First-principles data

- cubic Y₂O₃, complex formed by H in an interstitial position and an Al-for-Y substitution, charge +1, C1 symmetry, local vibrational mode: the 2nd highest of 6, a bend or wag of H across its bond to O: RPBE at r2SCAN's lattice (remark: the structure may be metastable in r2SCAN) harmonic vibrational frequency 1029 cm^-1
- surface-hydroxylated α-Al₂O₃(0001) with bridge-bonded OH at an areal density of 15.3 nm⁻², band of the bend of OH bonded to two Al (the 3rd highest in wavenumber of 4 such; 2 modes per cell) at the reacting site before the step O-H* + SiMe3Cl → O-SiMe3* + HCl, 1.4 nm² cell: r2SCAN+rVV10 (remark: such values missed their lab check in r2SCAN+rVV10; less sure, as it couples to atoms that were held) intensity-weighted band center in the harmonic approximation 807 cm^-1, ν̃_harm with H replaced by ²H 637 cm^-1